First-principles data

a search for surface states (r²SCAN) run on pyrochlore Y₂Ti₂O₇ finished: computed band gap of the surface at the semilocal level = 3.09 eV